Crystal, Space group, Case, Theory, Remark, ⁶⁹Ga quadrupole coupling constant [MHz]
wurtzite GaN, P63mc, "Mg on Ga's site next to Zn on Ga's site, charge 0, spin 1, about Cs symmetry, nucleus: Ga with 4 N at 1.94 to 1.95 Å, 4.91 Å from the atom with the most spin, mean of 2 alike", r2SCAN on HSE06 geometries, "probably depends on the cell's size; the sign means little, as η is near 1", 1.75